Simulation summary

DFT-r2SCAN gives tetragonal Li$_{4}$Mn$_{4}$NiAs$_{4}$ [P4mm] a cell volume per atom of 16.8 Å3/atom.